Computed values

With r²SCAN+rVV10, we obtain for cubic La6YS8 (Fm-3m) a wavelength of the dip in R(λ) of 580 nm and a R at the reflectance dip of 9 %.

Calculations on hexagonal Ho6FeBi2 (P-62m) with r²SCAN+rVV10 yield a wavelength of the dip in R(λ) of 480 nm and a R at the reflectance dip of 40 %.

Calculations on hexagonal Th2ZrB6C3 (P6/mmm) with r2SCAN yield a wavelength of the dip in R(λ) of 460 nm and a R at the reflectance dip of 35 %.

Calculations on tetragonal SrPdP (I41md) with r2SCAN yield a wavelength of the dip in R(λ) of 410 nm and a R at the reflectance dip of 30 %.

With r2SCAN, we obtain for hexagonal Re6IrPd (P-6m2) a wavelength of the dip in R(λ) of 530 nm and a R at the reflectance dip of 54 %.

With r2SCAN, we obtain for hexagonal Nb4AuGaC2 (P-6m2) a wavelength of the dip in R(λ) of 550 nm and a R at the reflectance dip of 47 %.

Calculations on tetragonal Ba2SrTe2 (P4/mbm) with r²SCAN+rVV10 yield a wavelength of the dip in R(λ) of 510 nm and a R at the reflectance dip of 14 %.

Calculations on hexagonal Ca5Ga5Sn (P-6m2) with r2SCAN yield a wavelength of the dip in R(λ) of 570 nm and a R at the reflectance dip of 54 %.

With r2SCAN, we obtain for cubic YZrRuIr (F-43m) a wavelength of the dip in R(λ) of 440 nm and a R at the reflectance dip of 39 %.

With r²SCAN+rVV10, we obtain for orthorhombic Y4ZnTe3 (Cmmm) a wavelength of the dip in R(λ) of 500 nm and a R at the reflectance dip of 26 %.

Calculations on monoclinic Sc2HfTiP4 (P2/m) with r2SCAN yield a wavelength of the dip in R(λ) of 600 nm and a R at the reflectance dip of 37 %.

Calculations on tetragonal ScHf2Ru3 (P4/mmm) with r2SCAN yield a wavelength of the dip in R(λ) of 460 nm and a R at the reflectance dip of 43 %.

Calculations on cubic Ti6Au2ON (Fm-3m) with r2SCAN yield a wavelength of the dip in R(λ) of 420 nm and a R at the reflectance dip of 36 %.

Calculations on orthorhombic Ni2GaSi3 (C2221) with r2SCAN yield a wavelength of the dip in R(λ) of 550 nm and a R at the reflectance dip of 47 %.

With r2SCAN, we obtain for BaSr4Zn5 (P4/mmm) a wavelength of the dip in R(λ) of 690 nm and a R at the reflectance dip of 58 %.

With r2SCAN, we obtain for orthorhombic Mg3Ag5 (Cmmm) a wavelength of the dip in R(λ) of 560 nm and a R at the reflectance dip of 65 %.

With r2SCAN, we obtain for orthorhombic YbAg2 (Imma) a wavelength of the dip in R(λ) of 700 nm and a R at the reflectance dip of 66 %.

With r2SCAN, we obtain for Mg4Al3 (P6/mmm) a wavelength of the dip in R(λ) of 470 nm and a R at the reflectance dip of 82 %.

Calculations on Mo2AlC MAX phase with r2SCAN yield a wavelength of the dip in R(λ) of 490 nm and a R at the reflectance dip of 32 %.

Calculations on trigonal Ni3Zn2Ga (P-3m1) with r2SCAN yield a wavelength of the dip in R(λ) of 400 nm and a R at the reflectance dip of 24 %.

With r²SCAN+rVV10, we obtain for La6Pt2Se3S (C2/m) a wavelength of the dip in R(λ) of 580 nm and a R at the reflectance dip of 15 %.

With r2SCAN, we obtain for Co2Se3 (R-3c) a wavelength of the dip in R(λ) of 740 nm and a R at the reflectance dip of 48 %.

With r2SCAN, we obtain for LaPt3Ga4 (P4/mmm) a wavelength of the dip in R(λ) of 440 nm and a R at the reflectance dip of 40 %.

With r2SCAN, we obtain for orthorhombic TbSnGe (Cmcm) a wavelength of the dip in R(λ) of 460 nm and a R at the reflectance dip of 47 %.